| Formula | Symmetry | Method | Result |
|---|---|---|---|
| Ba2PtLiAs2 | Amm2 | DFT-PBEsol | lattice parameter a 9.173 Å; cell parameter along the b axis 4.385 Å; lattice constant c 7.584 Å; ρ 6.821 g/cm³; ⟨d_NN⟩ 2.820 Å; average bond length from Li to its 3 closest atoms 2.530 Å |
| Pb5S4Se | C2/m | DFT-PBEsol | lattice parameter a 7.271 Å; cell parameter along the b axis 4.198 Å; lattice constant c 17.30 Å |